Simulation summary

Task: estimate the optB88-vdW result for TcTl$_{2}$FCl$_{5}$ (space group I4mm) (remark: doubtful: the average over energy may be far from the value at the Fermi level itself, and can even change the other way).
Answer: density of states within about 0.4 eV of the Fermi energy 0.846 states/eV per atom

Q: What does r²SCAN give for a neutral H interstitial in Hf5ZrC3N3 (space group P3m1) (36-atom cell)?
A: The density of states within about 0.4 eV of the Fermi energy is 0.206 states/eV per atom.

Task: estimate the HISS result for Fe3AlSi2 (space group P6/mmm).
Answer: density of states within about 0.4 eV of the Fermi energy 0.205 states/eV per atom, spin polarisation of the electronic states near the Fermi level -21.76 % and highest spin magnetic moment among all atomic sites 2.446 μ_B

Task: estimate the SCAN result for PdNi5Se8 (space group I-4m2).
Answer: density of states within about 0.4 eV of the Fermi energy 0.560 states/eV per atom

Q: What does MS0 give for a substitutional Pb impurity at the Ti site (Pb$_\text{Ti}$) (site 2 of 4) in CrTi$_{4}$CN$_{4}$ (space group R3m) (1 out of 16)?
A: The density of states within about 0.4 eV of the Fermi energy is 0.330 states/eV per atom, the spin polarisation of the electronic states near the Fermi level is -7.50 %, the net spin magnetic moment per cell is 9.791 μ_B and the highest spin magnetic moment among all atomic sites is 2.605 μ_B.

Q: What does PBEsol give for a neutral Al-site vacancy (v$_\text{Al}$) in SnAlV$_{6}$ (space group Pm-3) (simulation box of 32 atoms)?
A: The density of states within about 0.4 eV of the Fermi energy is 1.343 states/eV per atom.

Task: estimate the PBEsol result for a neutral Ag-site vacancy (V$_\text{Ag}$) in Al$_{7}$AgCa$_{2}$ (space group P4mm) (simulation box of 40 atoms).
Answer: density of states within about 0.4 eV of the Fermi energy 0.289 states/eV per atom

Task: estimate the r2SCAN+rVV10 result for a neutral vanadium-site vacancy (v$_\text{V}$) (site 4 of 5) in FeV$_{11}$ (space group C2/m) (simulation box of 24 atoms).
Answer: density of states within about 0.4 eV of the Fermi energy 1.326 states/eV per atom